Simulation summary

Within r²SCAN+rVV10, a single Pb adatom on the Os(0001) surface is found to have a distance to the nearest Os atom (at the easiest hop's saddle) of 2.80 Å, a height above the clean surface's outermost atom (at the easiest hop's saddle) of 2.43 Å, a Bader charge (at the easiest hop's saddle) of 0.49 e and a magnitude of its Hirshfeld spin moment (at the easiest hop's saddle) of 0.00 μB.